tetragonal Ca2Ru2BC [P4mm, tetragonal] | LDA (remark: doubtful: it includes the strain energy of another functional's geometry) | mixing enthalpy with respect to P4/nmm CaRuB and P4/nmm CaRuC -6.508 meV atom⁻¹